scalar-relativistic r2SCAN run on an isolated pair of neutral Ni and W atoms, lowest electronic state found finished: energy of the next electron configuration found above the lowest (0.35 Å apart) = 0.32 eV, energy of the next electron configuration found above the lowest (0.5 Å apart) = 0.86 eV, energy of the next electron configuration found above the lowest (0.6 Å apart) = 0.56 eV, energy of the next electron configuration found above the lowest (0.7 Å apart) = 0.61 eV, energy of the next electron configuration found above the lowest (0.9 Å apart) = 0.92 eV, energy of the next electron configuration found above the lowest (1 Å apart) = 0.68 eV
r2SCAN on HSE06 geometries run on wurtzite GaN (P63mc), Na on Ga's site, charge -1, spin 1/2, about Cs symmetry, nucleus: Ga with 4 N at 1.94 to 1.95 Å, 3.43 Å from the atom with the most spin (remark: the isotropic part lacks core polarization; in a test radical the isotropic part was over 25% off the all-electron value) finished: isotropic ⁶⁹Ga hyperfine coupling a = -12.5 MHz, axial ⁶⁹Ga hyperfine coupling b (A∥ = a + 2b) = 0.53 MHz
ωB97M-V/SMD//B3LYP-D4 with 12 explicit outer waters run on aqueous [CeF₂(H₂O)₆]²⁺ ion, DD-8 geometry, singlet finished: total intrinsic atomic orbital charge on the outer waters = 0.63 e
harmonic transition-state theory on optB88-vdW//rev-vdW-DF2 run on SiF₂N(CH₃)₂* → SiFN(CH₃)₂* + F* on the Si-terminated NbSi₂(101̄2) surface (remark: the same calculation in rev-vdW-DF2 missed its lab check on barriers) finished: log10 of the forward rate constant in s⁻¹ (200 °C) = 0.8, log10 of the forward rate constant in s⁻¹ (300 °C) = 2.9, log10 of the forward rate constant in s⁻¹ (400 °C) = 4.3, log10 of the backward rate constant in s⁻¹ (300 °C, per site at unit coverages) = 7.6
r²SCAN run on a-InGaZnO₄ obtained at a quenching rate of 3 K ps⁻¹, O atom (bonded to 1 Ga and 3 Zn; 3.76 Å from the defect) at interstitial H (charge -1; as a hydroxyl; nearest metals In at 2.5 Å, In at 2.5 Å, In at 2.7 Å, Zn at 2.8 Å and Zn at 2.8 Å) (remark: such values missed their lab check; a learned potential made the glass; it may ionize in a larger cell; metals trap two of the electrons, and in HSE06 such forms are almost never as stable as charge +1; includes a lasting rearrangement of the glass) finished: quadrupole coupling C_Q of ¹⁷O = 2.54 MHz, field-gradient asymmetry η = 0.76
CCSD(T)//PBE0-D3(BJ) run on gas-phase reaction Pb(OtBu)2 → Pb(OH)(OtBu) + Me2C=CH2 (remark: not checked against measurements) finished: reaction enthalpy at 298 K = 60.8 kJ/mol
RPBE-D3//r2SCAN+rVV10 run on RuCpEt(CO)2 adsorbed on amorphous SiO2 with 2.1 OSiMe3 and 2.1 OH per nm², molecularly adsorbed at 0.69 per nm² (remark: not checked against measurements; one small patch, and a learned potential made the glass; the surface is metastable, as it has a lower form) finished: adsorption energy (negative if bound) = -0.74 eV
r2SCAN+rVV10 run on Cl/Si(100)-(2×1) (1 ML, one Cl per dimer atom), O atom (in C7H6O; bonded to C, and to Si of the surface) of reacted benzaldehyde (inserted into a surface Si-Si bond), surface coverage 0.85 nm⁻² (remark: other products may be lower) finished: bond length O-C = 1.44 Å, bond length O-Si (to the surface) = 1.64 Å, height above the adsorbate-free surface's top heavy atom = -1.1 Å
RPBE run on rhombohedral aluminum(III) oxide (R3̄c), corundum phase, relaxed shear deformation on the (011̄2) plane in the [011̄1̄] direction (remark: not checked against measurements) finished: engineering shear strain at the peak stress = 24.5 %
HSE06 (relaxed in HSE06) run on an O vacancy in amorphous In-Ga-Zn oxide (In:Ga:Zn = 1:3:2), 168-atom sample no. 8, Fermi level at the conduction band minimum, against ½O2 (remark: a learned potential made the glass; not checked against measurements) finished: lowest formation energy plus long-range migration barrier (charge +2) = 4.41 eV
vdW-DF2 run on CoCp2 adsorbed on Ru(0001), with a full layer of H in fcc hollows, coverage 0.99 per nm², intact (remark: not checked against measurements) finished: adsorption energy (negative if bound) = -0.99 eV
ωB97M-V//r2SCAN+rVV10 run on adsorbate-free β-Ga₂O₃(010), reaction Ga* + BBr3(g) → [1 B in Ga's place]* + GaBr3(g) at a top Ga atom (originally bonded to 3 O), simulation cell with a 1.37 nm² cross-section parallel to the surface (remark: not checked against measurements; the surface is metastable, as it has a lower form) finished: reaction energy of the conversion = -3.20 eV